compound, symmetry, method, bulk modulus B_0 [GPa]
C2SnTa, "P-4m2, #115", MACE-MPA-0 (machine-learned potential), 114
In2N3Y, "P-3m1, #164", GGA-PBE, 156